According to r2SCAN, an O atom (bonded to 1 In, 1 Ga and 2 Zn; 2.50 Å from the defect) at interstitial H (charge -1; as H on metal; nearest metals Ga at 1.6 Å, In at 2.5 Å, In at 2.5 Å, Zn at 2.6 Å and Ga at 2.6 Å) in InGaZnO$_4$ (amorphous, low density, 5.53 g/cm³) (remark: not checked against measurements; a learned potential made the glass; usually not the lowest form at this charge; without the cell's charged background, about 0.2 eV higher per unit of positive charge; with the core hole its sign may differ) has an initial-state O 1s binding-energy shift (relative to its element's mean in the defect-free film) of 0.14 eV and an initial-state O 1s binding-energy shift (relative to the same atom without the defect) of -0.40 eV. At the r2SCAN level, an O atom (bonded to 4 In; 2.56 Å from the defect) at interstitial H (charge -1; as H on metal; nearest metals Ga at 1.9 Å, In at 2.0 Å, Zn at 2.5 Å, In at 3.0 Å and In at 3.1 Å) in amorphous 2:1:1 indium-gallium-zinc oxide (remark: not checked against measurements; a learned potential made the glass; usually not the lowest form at this charge; without the cell's charged background, about 0.2 eV higher per unit of positive charge; with the core hole its sign may differ) shows an initial-state O 1s binding-energy shift (relative to its element's mean in the defect-free film) of -0.50 eV and an initial-state O 1s binding-energy shift (relative to the same atom without the defect) of -0.32 eV. According to r2SCAN, an O atom (bonded to 1 In, 1 Ga and 1 Zn; 3.15 Å from the defect) at an O vacancy (charge +2; the missing O was bonded to 2 In and 2 Zn; nearest metals Zn at 1.7 Å, In at 2.6 Å, Ga at 3.0 Å, Zn at 3.1 Å and Zn at 3.2 Å) in amorphous 1:1:2 indium-gallium-zinc oxide (remark: not checked against measurements; a learned potential made the glass; includes a lasting rearrangement of the glass; without the cell's charged background, about 0.2 eV higher per unit of positive charge; with the core hole its sign may differ) has an initial-state O 1s binding-energy shift (relative to its element's mean in the defect-free film) of 0.28 eV and an initial-state O 1s binding-energy shift (relative to the same atom without the defect) of 0.68 eV. According to r2SCAN, an O atom (bonded to 2 In and 1 Ga; 3.71 Å from the defect) at interstitial H (charge +1; as a hydroxyl; nearest metals Ga at 2.4 Å, In at 2.5 Å, Ga at 2.5 Å, Zn at 2.6 Å and Ga at 2.9 Å) in amorphous 2:2:1 indium-gallium-zinc oxide (remark: not checked against measurements; a learned potential made the glass; without the cell's charged background, about 0.2 eV higher per unit of positive charge; with the core hole its sign may differ) has an initial-state O 1s binding-energy shift (relative to its element's mean in the defect-free film) of -0.66 eV and an initial-state O 1s binding-energy shift (relative to the same atom without the defect) of 0.13 eV. At the r2SCAN level, an O atom (bonded to 4 Zn; 2.99 Å from the defect) at an O vacancy holding one H (charge -1; as H on metal; the missing O was bonded to 4 Zn; nearest metals Zn at 1.5 Å, Zn at 1.7 Å, In at 2.1 Å, Zn at 2.7 Å and Zn at 3.3 Å) in amorphous 1:1:4 indium-gallium-zinc oxide (remark: not checked against measurements; a learned potential made the glass; it may ionize in a larger cell; metals trap two of the electrons, and in HSE06 such forms are almost never as stable as charge +1; without the cell's charged background, about 0.2 eV higher per unit of positive charge; with the core hole its sign may differ) shows an initial-state O 1s binding-energy shift (relative to its element's mean in the defect-free film) of 0.06 eV and an initial-state O 1s binding-energy shift (relative to the same atom without the defect) of 0.06 eV. According to r2SCAN, an O atom (bonded to 3 Ga; 2.64 Å from the defect) at interstitial H (charge -1; as H on metal; nearest metals Ga at 1.6 Å, Ga at 2.3 Å, Ga at 2.6 Å, Ga at 2.7 Å and Ga at 3.1 Å) in amorphous Ga$_2$O$_3$ (remark: not checked against measurements; a learned potential made the glass; usually not the lowest form at this charge; includes a lasting rearrangement of the glass; without the cell's charged background, about 0.2 eV higher per unit of positive charge; with the core hole its sign may differ) has an initial-state O 1s binding-energy shift (relative to its element's mean in the defect-free film) of 0.32 eV and an initial-state O 1s binding-energy shift (relative to the same atom without the defect) of 0.11 eV. According to r2SCAN, an O atom (bonded to 3 In; 2.40 Å from the defect) at interstitial H (charge +1; as a hydroxyl; nearest metals In at 2.6 Å, In at 2.6 Å, In at 2.8 Å, In at 2.8 Å and In at 3.5 Å) in amorphous In$_2$O$_3$ (remark: not checked against measurements; a learned potential made the glass; without the cell's charged background, about 0.2 eV higher per unit of positive charge; with the core hole its sign may differ) has an initial-state O 1s binding-energy shift (relative to its element's mean in the defect-free film) of 0.17 eV and an initial-state O 1s binding-energy shift (relative to the same atom without the defect) of 0.14 eV. According to r2SCAN, an O atom (bonded to 2 Ga and 2 Zn; 3.31 Å from the defect) at an O vacancy (charge 0; the missing O was bonded to 1 Ga and 2 Zn; nearest metals Ga at 1.5 Å, Zn at 1.6 Å, Zn at 2.0 Å, Ga at 3.1 Å and Zn at 3.6 Å) in amorphous oxide of Ga and Zn in the atomic ratio 1:2 (remark: not checked against measurements; a learned potential made the glass; with the core hole its sign may differ) has an initial-state O 1s binding-energy shift (relative to its element's mean in the defect-free film) of 0.58 eV and an initial-state O 1s binding-energy shift (relative to the same atom without the defect) of -0.24 eV. According to r2SCAN, an O atom (bonded to 1 In and 2 Zn; 2.67 Å from the defect) at an O vacancy (charge +2; the missing O was bonded to 1 In, 2 Ga and 1 Zn; nearest metals Zn at 2.3 Å, In at 2.6 Å, Ga at 2.8 Å, Ga at 2.9 Å and Ga at 3.1 Å) in amorphous 1:3:6 indium-gallium-zinc oxide (remark: not checked against measurements; a learned potential made the glass; without the cell's charged background, about 0.2 eV higher per unit of positive charge; with the core hole its sign may differ) has an initial-state O 1s binding-energy shift (relative to its element's mean in the defect-free film) of -0.22 eV and an initial-state O 1s binding-energy shift (relative to the same atom without the defect) of 0.39 eV. At the r2SCAN level, an O atom (bonded to 1 In, 1 Ga and 1 Zn; to 1 In, 1 Ga and 2 Zn without the defect; 3.98 Å from the defect) at interstitial H (charge -1; as a hydroxyl; nearest metals Zn at 2.3 Å, Zn at 2.4 Å, Ga at 2.5 Å, Ga at 2.6 Å and In at 2.6 Å) in amorphous In-Ga-Zn oxide (In:Ga:Zn = 3:1:1) (remark: not checked against measurements; a learned potential made the glass; it may ionize in a larger cell; metals trap two of the electrons, and in HSE06 such forms are almost never as stable as charge +1; without the cell's charged background, about 0.2 eV higher per unit of positive charge; with the core hole its sign may differ) shows an initial-state O 1s binding-energy shift (relative to its element's mean in the defect-free film) of -0.28 eV and an initial-state O 1s binding-energy shift (relative to the same atom without the defect) of -0.78 eV. According to r2SCAN, an O atom (bonded to 2 In and 2 Zn; 2.95 Å from the defect) at an O vacancy holding one H (charge +1; as H on metal; the missing O was bonded to 4 In; nearest metals In at 2.0 Å, In at 2.3 Å, In at 2.6 Å, In at 2.6 Å and In at 3.5 Å) in amorphous 4:1:1 indium-gallium-zinc oxide (remark: not checked against measurements; a learned potential made the glass; without the cell's charged background, about 0.2 eV higher per unit of positive charge; with the core hole its sign may differ) has an initial-state O 1s binding-energy shift (relative to its element's mean in the defect-free film) of 0.19 eV and an initial-state O 1s binding-energy shift (relative to the same atom without the defect) of 0.14 eV. According to r2SCAN, an O atom (bonded to 2 Ga and 1 Zn; 2.21 Å from the defect) at interstitial H (charge -1; as a hydroxyl; nearest metals Ga at 2.4 Å, In at 2.4 Å, Zn at 2.6 Å, In at 2.8 Å and In at 3.1 Å) in amorphous In-Ga-Zn oxide (In:Ga:Zn = 10:1:1) (remark: not checked against measurements; a learned potential made the glass; metals trap two of the electrons, and in HSE06 such forms are almost never as stable as charge +1; includes a lasting rearrangement of the glass; without the cell's charged background, about 0.2 eV higher per unit of positive charge; with the core hole its sign may differ) has an initial-state O 1s binding-energy shift (relative to its element's mean in the defect-free film) of 0.52 eV and an initial-state O 1s binding-energy shift (relative to the same atom without the defect) of 0.10 eV. At the r2SCAN level, an O atom (bonded to 2 Ga and 1 Zn; 3.07 Å from the defect) at an O vacancy holding two H (charge +2; as one H on metal and a hydroxyl; the missing O was bonded to 1 In, 1 Ga and 2 Zn; nearest metals Zn at 1.8 Å, Zn at 2.0 Å, Ga at 2.2 Å, In at 2.9 Å and Zn at 3.3 Å) in amorphous 2:1:2 indium-gallium-zinc oxide (remark: not checked against measurements; a learned potential made the glass; without the cell's charged background, about 0.2 eV higher per unit of positive charge; with the core hole its sign may differ) shows an initial-state O 1s binding-energy shift (relative to its element's mean in the defect-free film) of 0.23 eV and an initial-state O 1s binding-energy shift (relative to the same atom without the defect) of 0.00 eV. At the r2SCAN level, an O atom (bonded to 3 In and 1 Zn; 3.77 Å from the defect) at interstitial H (charge -1; as a hydroxyl; nearest metals Zn at 2.7 Å, Ga at 2.7 Å, Zn at 2.7 Å, In at 2.8 Å and In at 3.0 Å) in amorphous 4:2:3 indium-gallium-zinc oxide (remark: not checked against measurements; a learned potential made the glass; metals trap two of the electrons, and in HSE06 such forms are almost never as stable as charge +1; includes a lasting rearrangement of the glass; without the cell's charged background, about 0.2 eV higher per unit of positive charge; with the core hole its sign may differ) shows an initial-state O 1s binding-energy shift (relative to its element's mean in the defect-free film) of -0.30 eV and an initial-state O 1s binding-energy shift (relative to the same atom without the defect) of -0.11 eV. At the r2SCAN level, an O atom (neighbours Zn at 2.01 Å (which has 5 O), In at 2.17 Å (5 O), In at 2.23 Å (6 O), In at 2.31 Å (6 O); 3.99 Å from the defect) at interstitial H (charge -1; as H on metal; nearest metals In at 2.0 Å, In at 2.0 Å, In at 2.7 Å, In at 3.1 Å and In at 3.2 Å) in amorphous In-Zn oxide (In:Zn = 5:1) (remark: not checked against measurements; a learned potential made the glass; usually not the lowest form at this charge; includes a lasting rearrangement of the glass; without the cell's charged background, about 0.2 eV higher per unit of positive charge; with the core hole its sign may differ) shows an initial-state O 1s binding-energy shift (relative to its element's mean in the defect-free film) of -0.40 eV and an initial-state O 1s binding-energy shift (relative to the same atom without the defect) of 0.25 eV. At the r2SCAN level, an O atom (bonded to 1 In, 1 Ga and 2 Zn; 3.25 Å from the defect) at interstitial H (charge +1; as a hydroxyl; nearest metals Ga at 2.4 Å, Zn at 2.5 Å, Zn at 2.8 Å, Zn at 2.9 Å and Zn at 2.9 Å) in amorphous 1:3:2 indium-gallium-zinc oxide (remark: not checked against measurements; a learned potential made the glass; without the cell's charged background, about 0.2 eV higher per unit of positive charge; with the core hole its sign may differ) shows an initial-state O 1s binding-energy shift (relative to its element's mean in the defect-free film) of 0.77 eV and an initial-state O 1s binding-energy shift (relative to the same atom without the defect) of 0.13 eV. According to r2SCAN, an O atom (bonded to 2 Ga and 2 Zn; 2.46 Å from the defect) at an O vacancy holding one H (charge -1; as H on metal; the missing O was bonded to 3 Ga; nearest metals Ga at 1.8 Å, Ga at 2.0 Å, Ga at 2.3 Å, In at 2.8 Å and Ga at 2.9 Å) in amorphous 1:4:1 indium-gallium-zinc oxide (remark: not checked against measurements; a learned potential made the glass; metals trap two of the electrons, and in HSE06 such forms are almost never as stable as charge +1; includes a lasting rearrangement of the glass; without the cell's charged background, about 0.2 eV higher per unit of positive charge; with the core hole its sign may differ) has an initial-state O 1s binding-energy shift (relative to its element's mean in the defect-free film) of 0.72 eV and an initial-state O 1s binding-energy shift (relative to the same atom without the defect) of 0.43 eV. According to r2SCAN, an O atom (bonded to 2 In, 1 Ga and 1 Zn; 3.13 Å from the defect) at interstitial H (charge -1; as a hydroxyl; nearest metals Zn at 2.4 Å, Zn at 2.5 Å, In at 2.6 Å, In at 2.6 Å and In at 3.1 Å) in amorphous In-Ga-Zn oxide (In:Ga:Zn = 5:1:6) (remark: not checked against measurements; a learned potential made the glass; it may ionize in a larger cell; metals trap two of the electrons, and in HSE06 such forms are almost never as stable as charge +1; includes a lasting rearrangement of the glass; without the cell's charged background, about 0.2 eV higher per unit of positive charge; with the core hole its sign may differ) has an initial-state O 1s binding-energy shift (relative to its element's mean in the defect-free film) of 0.20 eV and an initial-state O 1s binding-energy shift (relative to the same atom without the defect) of -0.34 eV. According to r2SCAN, an O atom (neighbours Ga at 1.84 Å (which has 4 O), Ga at 1.91 Å (3 O), In at 2.16 Å (6 O); 3.09 Å from the defect) at an O vacancy (charge 0; the missing O was bonded to 2 In, 1 Ga and 1 Zn; nearest metals Ga at 1.7 Å, Zn at 1.7 Å, In at 2.5 Å, In at 3.0 Å and Ga at 3.5 Å) in amorphous 5:1:3 indium-gallium-zinc oxide (remark: not checked against measurements; a learned potential made the glass; with the core hole its sign may differ) has an initial-state O 1s binding-energy shift (relative to its element's mean in the defect-free film) of -0.33 eV and an initial-state O 1s binding-energy shift (relative to the same atom without the defect) of -0.37 eV. At the r2SCAN level, an O atom (bonded to 1 In, 1 Ga and 2 Zn; 3.44 Å from the defect) at interstitial H (charge +1; as a hydroxyl; nearest metals Ga at 2.4 Å, Ga at 2.4 Å, Ga at 2.7 Å, Ga at 2.8 Å and Ga at 3.2 Å) in amorphous 1:2:1 indium-gallium-zinc oxide (remark: not checked against measurements; a learned potential made the glass; includes a lasting rearrangement of the glass; without the cell's charged background, about 0.2 eV higher per unit of positive charge; with the core hole its sign may differ) shows an initial-state O 1s binding-energy shift (relative to its element's mean in the defect-free film) of -0.04 eV and an initial-state O 1s binding-energy shift (relative to the same atom without the defect) of -0.17 eV. According to r2SCAN, an O atom (bonded to 2 In and 2 Zn; 3.70 Å from the defect) at interstitial H (charge +1; as a hydroxyl; nearest metals Zn at 2.4 Å, In at 2.5 Å, Zn at 2.6 Å, In at 2.7 Å and Zn at 2.7 Å) in amorphous In-Zn oxide (In:Zn = 1:1) (remark: not checked against measurements; a learned potential made the glass; includes a lasting rearrangement of the glass; without the cell's charged background, about 0.2 eV higher per unit of positive charge; with the core hole its sign may differ) has an initial-state O 1s binding-energy shift (relative to its element's mean in the defect-free film) of 0.19 eV and an initial-state O 1s binding-energy shift (relative to the same atom without the defect) of 0.20 eV. At the r2SCAN level, an O atom (bonded to 1 In and 3 Zn; 3.50 Å from the defect) at interstitial H (charge -1; as a hydroxyl; nearest metals Zn at 2.4 Å, Zn at 2.4 Å, Zn at 2.6 Å, In at 2.6 Å and In at 2.7 Å) in amorphous 3:1:2 indium-gallium-zinc oxide (remark: not checked against measurements; a learned potential made the glass; it may ionize in a larger cell; metals trap two of the electrons, and in HSE06 such forms are almost never as stable as charge +1; without the cell's charged background, about 0.2 eV higher per unit of positive charge; with the core hole its sign may differ) shows an initial-state O 1s binding-energy shift (relative to its element's mean in the defect-free film) of -0.46 eV and an initial-state O 1s binding-energy shift (relative to the same atom without the defect) of 0.04 eV. According to r2SCAN, an O atom (bonded to 2 Ga and 2 Zn; 3.24 Å from the defect) at an O vacancy holding one H (charge -1; as H on metal; the missing O was bonded to 2 Ga and 1 Zn; nearest metals Ga at 1.9 Å, Zn at 1.9 Å, Ga at 2.4 Å, Zn at 3.2 Å and Ga at 3.3 Å) in amorphous oxide of Ga and Zn in the atomic ratio 1:1 (remark: not checked against measurements; a learned potential made the glass; metals trap two of the electrons, and in HSE06 such forms are almost never as stable as charge +1; without the cell's charged background, about 0.2 eV higher per unit of positive charge; with the core hole its sign may differ) has an initial-state O 1s binding-energy shift (relative to its element's mean in the defect-free film) of 0.73 eV and an initial-state O 1s binding-energy shift (relative to the same atom without the defect) of -0.08 eV. At the r2SCAN level, an O atom (bonded to 2 In and 1 Ga; 2.80 Å from the defect) at an O vacancy holding one H (charge -1; as H on metal; the missing O was bonded to 1 In and 2 Ga; nearest metals Ga at 1.9 Å, Ga at 2.1 Å, In at 2.2 Å, In at 3.5 Å and Ga at 3.7 Å) in amorphous oxide of In and Ga in the atomic ratio 1:1 (remark: not checked against measurements; a learned potential made the glass; metals trap two of the electrons, and in HSE06 such forms are almost never as stable as charge +1; without the cell's charged background, about 0.2 eV higher per unit of positive charge; with the core hole its sign may differ) shows an initial-state O 1s binding-energy shift (relative to its element's mean in the defect-free film) of -0.27 eV and an initial-state O 1s binding-energy shift (relative to the same atom without the defect) of -0.12 eV.